First-principles data

HSE03 predicts that ordered Ta0.5Nb0.5P (C2) (ordered C2 structure) (remark: doubtful: it includes the strain energy of another functional's geometry) has an E − E(Pc order, 38% unlike pairs) of -0.168 meV atom⁻¹.